Q: What does r²SCAN+rVV10 give for 1L-MoTe₂ contacted by NbS₂?
A: The work of adhesion W_adh for rigid separation is 0.367 J/m2, the vertical distance between the monolayer and the surface is 3.42 Å, the WF of the contact is 6.30 eV and the vacuum level with the sheet relative to that without it is -1.18 eV.